r2SCAN predicts that a (101)-oriented Ba3GeO5 surface (space group I4/mcm) (remark: may be polar) has a surface formation energy of 1.01 J m-2.

r2SCAN predicts that a (20-1)-oriented KCr3Ir2S8 surface (space group C2/m) (remark: may be polar) has a surface formation energy of 0.57 J m-2.

HSE06+D3 gives TlBi5B10O24 (space group Pm) a calculated smallest direct band-gap energy Eg,dir of 3.23 eV, a calculated band gap with SOC of 3.17 eV, a mass density of 6.33 g/cm^3 and a decomposition energy ΔEd (compound minus competing phases) of 39 meV atom⁻¹.

HSE06 predicts that Cs3KLi2(PO4)2 (space group P1) has a calculated E_gap of 6.52 eV.

r2SCAN gives Th7Co4Si9 (space group P-6) a ΔEf of -0.60 eV/atom.

r2SCAN gives TaNb2MoIr2Pt6 (space group Pmm2) a ΔEf of -0.64 eV/atom.

r2SCAN predicts that PdCrO4 (space group Pmn21) has a ΔEf of -1.30 eV/atom.

r2SCAN predicts that In4Se5S (space group Imm2) has a shear modulus of 17 GPa and a Young's modulus of 47 GPa.